Calculated properties

We ran GGA-PBEsol on AlCuNb [I4mm] and found that its density of states within about 0.2 eV of the Fermi level is 0.438 states/eV per atom and its mean Fermi velocity is 4.680 10⁵ m/s.

When a thin film exposing the (001) face of AuBi (about 12 Å thick, with palladium in place of the outermost gold) is calculated with r²SCAN (remark: doubtful), the density of states within about 0.2 eV of the Fermi level is 0.506 states/eV per atom.

When CoNi₂(0001) surface [P-3m1] (film thickness 18.0 Å) is calculated with r²SCAN-L, the density of states within about 0.2 eV of the Fermi level is 1.115 states/eV per atom, the spin polarisation near the Fermi level is -73.36 % and the largest spin moment on one atom is 1.783 μB.

When Ca₂Cu₄Ga₂La(110) surface [C2/m] (film thickness 7.8 Å) is calculated with HSE12, the density of states within about 0.2 eV of the Fermi level is 0.410 states/eV per atom.

When C₂Hf₃N₂Zr [C2/m] is calculated with GGA-PBEsol, the density of states within about 0.2 eV of the Fermi level is 0.236 states/eV per atom.

When CaY₈(110) surface [I4/mmm] (film thickness 22.6 Å) is calculated with BEEF-vdW, the density of states within about 0.2 eV of the Fermi level is 2.043 states/eV per atom.

When InSn₂(001) surface [I4/mmm] (film thickness 7.4 Å) is calculated with TM (remark: doubtful), the density of states within about 0.2 eV of the Fermi level is 0.700 states/eV per atom.

When Au₃Pd [P6₃/mmc] is calculated with MS0, the density of states within about 0.2 eV of the Fermi level is 0.329 states/eV per atom.

We ran GGA-PBEsol on MnNi2Zn [Fm-3m] and found that its density of states within about 0.2 eV of the Fermi level is 0.673 states/eV per atom, its mean Fermi velocity is 3.961 10⁵ m/s, its spin polarisation near the Fermi level is -36.63 % and its largest spin moment on one atom is 3.258 μB.

We ran vdW-DF2 on ordered LaP₀.₂Sb₀.₈ [I4/mmm] and found that its density of states within about 0.2 eV of the Fermi level is 0.091 states/eV per atom.

We ran HSE on BaMg₃(10-11) surface [P6₃/mmc] (film thickness 8.2 Å) (remark: doubtful) and found that its density of states within about 0.2 eV of the Fermi level is 0.797 states/eV per atom.

We ran optB88-vdW on ordered SnSe₁.₅Te₀.₅ [Pm] and found that its density of states within about 0.2 eV of the Fermi level is 0.099 states/eV per atom.

We ran r²SCAN on mitrofanovite Pt₃Te₄ and found that its density of states within about 0.2 eV of the Fermi level is 0.307 states/eV per atom.

We ran WC on a (110) film of RuPdGa2 (about 9 Å thick) and found that its density of states within about 0.2 eV of the Fermi level is 0.489 states/eV per atom.

We ran GGA-PBEsol on SbScTi₂(001) surface [Cmcm] (film thickness 8.0 Å) and found that its density of states within about 0.2 eV of the Fermi level is 1.387 states/eV per atom.

When a sheet of TiAsS4 [P2/m] (1 layer) is calculated with HSE06+D3(BJ), the density of states within about 0.2 eV of the Fermi level is 0.217 states/eV per atom.